DFT results

| formula | method | remark | common logarithm of an upper bound on the second-order rate coefficient in cm³ molecule⁻¹ s⁻¹ at 100 °C in the infinite-pressure limit | common logarithm of an upper bound on the second-order rate coefficient in cm³ molecule⁻¹ s⁻¹ at 200 °C in the infinite-pressure limit | common logarithm of an upper bound on the second-order rate coefficient in cm³ molecule⁻¹ s⁻¹ at 300 °C in the infinite-pressure limit | common logarithm of an upper bound on the second-order rate coefficient in cm³ molecule⁻¹ s⁻¹ at 400 °C in the infinite-pressure limit |
|---|---|---|---|---|---|---|
| gas-phase oxidative addition Rh(EtCp)(CO) + HBr → RhH(EtCp)Br(CO) | collision theory for hard spheres 5 Å across | not checked against measurements; no saddle was found, and the real rate may be far lower; may be far slower at low pressure | -9.5 | -9.5 | -9.4 | -9.4 |